First-principles data

| Compound | Space group | Functional | Volume [Å³ per atom] |
|---|---|---|---|
| Ni3AlSi | Pnma | GGA-PBE | 12.3 |